DFT results

| Formula | Space group | System | Theory | Result |
|---|---|---|---|---|
| AgAl5Ti2 | P4/mmm, #123 | Fe substituting for Al (next to 8 Al and 4 Ti), 1 in 20 | r2SCAN | unit cell dimension a 4.007 Å; c lattice constant 7.791 Å; average distance from the dopant site to its 12 nearest neighbors 2.778 Å; relative change in volume per atom -0.814 % |
| fergusonite O4TaY | C2/c, #15 | Rh substituting for Y, 1 in 4 | HSE06 | unit cell dimension a 6.923 Å; b lattice parameter 10.94 Å; c lattice constant 4.975 Å; average distance from the dopant site to its 8 nearest neighbors 2.364 Å; relative change in volume per atom -2.194 % |